Calculated properties

- ZnAgCaCl₅ [C2/c, no. 15]: HSE06 computed least direct gap 4.96 eV, computed band gap with spin-orbit coupling 4.78 eV
- C14H10F3NO [P-1]: r2SCAN+rVV10 computed least direct gap 3.21 eV
- In₂Zn₃O₆ [P2₁/m, no. 11]: HSE06 computed least direct gap 2.41 eV, computed band gap with spin-orbit coupling 2.38 eV; vs experiment: In2Zn3O6 (lamellar, wurtzite-type ZnO slabs interspersed with InO3 lamella, R-3m): band gap = 2.6 eV
- AmLa₃Li₂Sb₂O₁₂ [P1, no. 1]: HSE06 computed least direct gap 3.49 eV
- C₂₆H₂₆Br₂CuN₆O₂S₂ [P1̄, no. 2]: r2SCAN+rVV10 computed least direct gap 1.08 eV
- AuCsI₂Cl [I4/mmm, no. 139]: HSE06 computed least direct gap 0.85 eV, computed band gap with spin-orbit coupling 0.74 eV, computed least direct gap with spin-orbit coupling 0.76 eV
- Pu₂LiCs₃S₆ [C2/m, no. 12]: HSE06 computed least direct gap 1.83 eV
- SrZnCo(PO4)2 [P-1]: HSE06 computed least direct gap 4.72 eV
- Rb₂TeS [Pnma, no. 62]: HSE06 computed least direct gap 2.73 eV, computed band gap with spin-orbit coupling 2.64 eV, computed least direct gap with spin-orbit coupling 2.67 eV
- IrSF [R3m, no. 160]: HSE06 computed least direct gap 3.30 eV, computed band gap with spin-orbit coupling 2.00 eV, computed least direct gap with spin-orbit coupling 2.67 eV
- C6H8N4O2 [P21/c]: HSE06 computed least direct gap 1.23 eV, computed band gap with spin-orbit coupling 1.20 eV
- C₈H₁₃NO₅S [Cmc2₁, no. 36]: r2SCAN+rVV10 computed least direct gap 3.78 eV
- C₅H₅AuClNO [P1̄, no. 2]: HSE06 computed least direct gap 2.92 eV, computed band gap with spin-orbit coupling 2.82 eV, computed least direct gap with spin-orbit coupling 2.83 eV
- Ni₂Ba₂RbF₁₁ [I4/mmm, no. 139]: HSE06 computed least direct gap 3.35 eV
- Zn₂BO₃Br [R3̄c, no. 167]: HSE06 computed least direct gap 4.77 eV, computed band gap with spin-orbit coupling 4.61 eV, computed least direct gap with spin-orbit coupling 4.61 eV
- MgP₂ [Pna2₁, no. 33]: HSE06 computed least direct gap 2.31 eV, computed band gap with spin-orbit coupling 2.04 eV
- ReCs₂BrCl₅ [I4mm, no. 107]: HSE06 computed least direct gap 3.07 eV
- CoDy₂BaO₅ [Pnma, no. 62]: r2SCAN+U (remark: 4f levels left out) computed least direct gap 2.92 eV
- Rb4RuO4 [I4/m]: r²SCAN computed least direct gap 0.85 eV
- BiOS [I4/mmm]: r2SCAN+rVV10 computed least direct gap 1.19 eV, computed band gap with spin-orbit coupling 0.46 eV
- VLiK₂O₄ [C2/m, no. 12]: HSE06 computed least direct gap 5.70 eV, computed band gap with spin-orbit coupling 5.65 eV
- RuLaO₄F [C2/m, no. 12]: HSE06 computed least direct gap 2.35 eV
- BaPd2S3 [P41212]: HSE06 computed least direct gap 2.12 eV, computed band gap with spin-orbit coupling 1.79 eV
- C24H32FeN8O4 [P-1]: HSE06 computed least direct gap 3.22 eV